formula; case; method; remark; passivation reaction energy (negative if exothermic) exchanging atoms with fcc Al and graphite (Fermi level at mid-gap of 4H-SiC) [eV]
a C dangling bond (backed by three Si) with Al in place of the C near the interface of SiO2 on the polar faces of 4H-SiC; 0.9 Å into the 4H-SiC from interface 2, the C face, (000-1), of 4H-SiC against SiO2; r2SCAN; "one site in one model; includes a wider rearrangement of the stack; its depth differs with its charge; not checked against measurements"; 3.24